Calculated properties

* Cs4CaPu3O12 (Im-3m): r2SCAN hole effective density of states (Nv) at 300 K 3.5e+19 cm^-3, separation of the two highest valence bands in the VBM spin channel 0.26 eV, absolute energy difference between the majority- and minority-spin VBMs 1.07 eV
* Y3NS2 (P-3m1, #164): r2SCAN perceptual lightness L* 74, CIE 1976 a* coordinate 12, b* coordinate in CIELAB colour space 73, chroma in the CIE L*a*b* colour space 74
* Ag12InAl3 (P4/mmm): r2SCAN ρλ along the worst axis 10.4 ×10⁻¹⁶ Ω m²
* HfRhGa (P-62m): r2SCAN ρλ along the worst axis 25.6 ×10⁻¹⁶ Ω m²
* La8Co4Au (C2/m, #12): r2SCAN avg. Bader charge (La) 0.83 e, avg. Bader charge (Co) -1.31 e, avg. Bader charge (Au) -1.43 e
* Tb3Os (Pnma, #62): r2SCAN DOS at E_F with SOC 0.63 per eV per atom
* Ca3AgZn (P21/m, #11): r2SCAN absorption cross section per unit volume of a small sphere in water from 400 to 700 nm 57 μm²/μm³, absorption cross section per unit volume of a small sphere in water from 700 to 1350 nm 4.3 μm²/μm³
* Ba2HgS5 (Pnma, #62): r²SCAN+rVV10 barium electric field gradient (V_zz) -5.00 ×10²¹ V/m², asymmetry parameter of the electric field gradient at Ba 0.50, absolute value of eQV_zz/h at the barium nucleus 28.6 MHz, maximum barium nuclear quadrupole resonance (NQR) frequency 14.9 MHz